First-principles data

| Formula | Space group | Case | Functional | Result |
|---|---|---|---|---|
| ordered NiGe0.5Si0.5 | Pmc21 | (010) surface, 16.9 Å thick film | DFT-PBE | density of states within about 0.2 eV of the Fermi level 0.425 states/eV per atom |
| Ni2TlS2 | I4/mmm | (101) surface, 3.6 Å thick film | DFT-PBEsol | density of states within about 0.2 eV of the Fermi level 0.649 states/eV per atom |
| L12 Fe3Pt | - | (111) surface, 4.3 Å thick film | DFT-PBEsol | density of states within about 0.2 eV of the Fermi level 1.271 states/eV per atom; spin polarisation near the Fermi level -63.03 %; largest spin moment on one atom 2.920 μB |
| MnReGe2 | P21 | (001) surface, 14.4 Å film | DFT-PBEsol | density of states within about 0.2 eV of the Fermi level 0.667 states/eV per atom; spin polarisation near the Fermi level -17.08 %; largest spin moment on one atom 2.527 μB |